Calculated properties

## isolated N⁰–W⁰ atom pair, lowest electronic state found, classical scattering, repulsive part of the potential, N projectile on a stationary W target, lab-frame energy
scalar-relativistic r²SCAN results
remark: not checked against measurements
nuclear stopping power per unit atomic number density at 108 eV: 37.3 eV Å²
nuclear stopping power per unit atomic number density at 323 eV: 70.4 eV Å²
nuclear stopping power per unit atomic number density at 1076 eV: 121 eV Å²
nuclear stopping power per unit atomic number density at 3229 eV: 174 eV Å²

## aqueous conversion of [Hf(C2O4)(OH)2(H2O)3] (pentagonal bipyramidal, singlet, ligand bound by 2 carboxyl O) to [Hf(C2O4)(OH)2(H2O)4] (dodecahedral, singlet, ligand bound by 2 carboxyl O), balanced by liquid water; ligand, in any protonation state: oxalate
PBE0-D3(BJ)/SMD//B3LYP-D4 with no outer waters results
remark: not checked against measurements
standard Gibbs free energy change at 25 °C: 36.1 kJ/mol

## Re$_{3}$B (Cmcm, #63), at the r2SCAN equilibrium geometry, lattice constants ordered a < c < b
LAK + Boltzmann transport with a constant relaxation time results
remark: the same calculation in r2SCAN missed its lab check on Hall coefficients for a constant mean free path; so anisotropic that a polycrystal's value can lie far from the mean
low-field Hall coefficient R$_{0}$ for H ∥ a at T = 295 K: -1.86 ×10⁻¹⁰ m³/C
ordinary Hall coefficient R$_{0}$ at 295 K in a weak field parallel to b (negative for electron-like carriers): -0.717 ×10⁻¹⁰ m³/C
low-field ordinary Hall coefficient R$_{H}$ at 295 K for B ∥ c: -0.824 ×10⁻¹⁰ m³/C
direction-averaged ordinary low-field Hall coefficient R$_{H}$ at 295 K (negative for electrons): -1.13 ×10⁻¹⁰ m³/C

## Mo(110) surface with a 1/2 ML (2×1) oxygen overlayer in threefold sites, O atom (in CH3O3S; bonded to S, and to 2 Mo of the surface) of reacted MeSO3H (split into CH3O3S (on Mo) and H (on O)), at a coverage of 0.89/nm²
RPBE ΔSCF on r²SCAN+rVV10 geometries results
remark: not checked against measurements; other products may be lower
core-level O 1s binding-energy shift (relative to O bonded to S in gaseous MeSO3H, after adding the adsorbate-free surface's work function): -0.91 eV

## a free-standing (112) film of 8 cation layers cut from tetragonal (P42/nmc) HfO2, indexed on a 3.6 × 3.6 × 5.2 Å cell, with 3 HF taken up on each face per 36 Å² cell
PBEsol on r²SCAN+rVV10 geometries results
remark: not checked against measurements; it may have no barrier to the lower form; sensitive to the arrangement of H; only metastable
absolute electrostatic potential energy difference between the vacuum regions on either side of the slab: 0.00 eV

## decomposition CH$_{2}$CHCH$_{2}$* → CH$_{2}$CCH$_{2}$* + H* over MnP-structured RhSi (011), Si termination, axes b < a < c
RPBE//rev-vdW-DF2 results
activation barrier relative to the adsorbed reactant: 1.48 eV

## gaseous AlBr3(SMe2), name: tribromo(dimethyl sulfide)aluminium
ωB97M-V//ωB97X-D3(BJ) results
remark: not checked against measurements
IE_v: 10.02 eV
adiabatic ionization energy (AIE): 9.39 eV
adiabatic electron affinity for forming the anion as weakly bound fragments: 1.19 eV

## c-BN, vacant B site, charge -1, spin 1, about Cs symmetry, nucleus: N with 3 B at 1.51 to 1.52 Å, with the most spin, mean of 2 alike
HSE06 results
smallest-magnitude principal value of the ¹⁴N hyperfine tensor: 10.7 MHz
¹⁴N HFC principal value A$_{ii}$ (second largest in magnitude): 11.1 MHz
A(¹⁴N) principal value (largest in magnitude): 60.2 MHz
core contribution to A$_{iso}$(¹⁴N): -16.3 MHz

## an isolated pair of neutral F and Ca atoms, lowest electronic state found, relative to the separate atoms
scalar-relativistic ωB97M-V results
remark: not checked against measurements
pair interaction energy at an interatomic distance of 1.5 Å: -2.004 eV
pair interaction energy at an interatomic distance of 1.6 Å: -3.725 eV

## amorphous indium gallium zinc oxide with an atomic ratio of In:Ga:Zn = 3:1:2, O atom (neighbours Ga at 1.89 Å (which has 4 O), Zn at 2.06 Å (6 O), Ga at 2.12 Å (5 O), In at 2.14 Å (5 O)), defect-free, melt-quenched sample 6
HSE06 ΔSCF on r²SCAN geometries results
remark: not checked against measurements; a learned potential made the glass
XPS chemical shift ΔE$_{b}$ of the O 1s level relative to its mean in the defect-free film: 0.02 eV

## amorphous Ga-Zn-O with Ga:Zn = 2:1, Ga atom (bonded to 4 O at 1.83 to 1.87 Å), defect-free, melt-quenched sample 1
r2SCAN results
remark: such values missed their lab check; a learned potential made the glass
⁷¹Ga NMR quadrupolar coupling parameter C_Q: -15.6 MHz
asymmetry parameter η of the electric field gradient tensor: 0.12

## CH$_{3}$C(CH$_{2}$)(CH$_{3}$)N* on Al-terminated Al$_{3}$Ta(110)
rev-vdW-DF2 results
remark: this method missed its lab check
formation energy referenced to gas-phase CH$_{4}$, NH$_{3}$ and H$_{2}$: 2.36 eV

## reaction La(CF$_{3}$)$_{2}$(g) → La(CF$_{3}$)(g) + CF$_{3}$(g)
PBE0-D3(BJ)//ωB97X-D3(BJ) results
remark: not checked against measurements; the neutral has a lower form
BDE at 0 K: 3.14 eV

## sapphire (Al$_{2}$O$_{3}$), C substituting for O, charge 0, spin 1, about C2 symmetry, nucleus: O with 4 Al at 1.85 to 1.98 Å, 2.8 Å from the atom with the most spin, mean of 2 alike
HSE06 results
¹⁷O A-tensor eigenvalue of smallest magnitude: -4.12 MHz
¹⁷O A-tensor eigenvalue of intermediate magnitude: -4.17 MHz
largest-magnitude principal value of the ¹⁷O hyperfine tensor: -12.9 MHz
core-polarization contribution to the ¹⁷O isotropic hyperfine coupling constant: 2.10 MHz

## nonpolar orthorhombic Pbcn polymorph of Hf$_{0.5}$Zr$_{0.5}$O$_{2}$ at an Ce cation fraction of 6.25%, epitaxial constraint: polar phase (111), biaxial strain +3%, orientation of lowest energy for this phase, 1 SQS, Hf$_{15}$Zr$_{15}$Ce$_{2}$O$_{64}$
r²SCAN+rVV10 results
mean Ce charge state from Bader partitioning, positive for electron loss: 2.43 e
mean Hf charge state from Bader partitioning, positive for electron loss: 2.74 e
mean Zr charge state from Bader partitioning, positive for electron loss: 2.70 e
mean O charge state from Bader partitioning, positive for electron loss: -1.35 e

## aqueous [CrO2F4]²⁻, octahedral, singlet
B3LYP-D4/C-PCM with no outer waters results
shortest Cr–F bond length: 1.863 angstrom
max. Cr-F bond distance: 1.992 angstrom
Cr–oxo bond length: 1.584 angstrom